DFT results

DD-RSH-CAM run on cubic AlSb, Mn(i) center (remark: the guest may have taken a host atom's site; this charge state isn't settled) finished: r_min(Mn–Al), charge state q = -1 = 2.61 Å